First-principles data

## ScPtCuGa in F-43m
DFT-r2SCAN results
DOS near E_F (about ±0.2 eV): 0.440 states/eV per atom
average Fermi velocity: 5.976 10⁵ m/s

## VRuCoIn in P4mm
mBEEF results
calculated E_gap: 0.0 eV

## Hg2Zn3STe4 in R3m
optPBE-vdW results
remark: doubtful: it includes the strain energy of another functional's geometry
ΔE_f: -0.3 eV per atom

## Nb5CrMn4 in P4/mmm
DFT-PBEsol results
ΔE_f: -0.1 eV per atom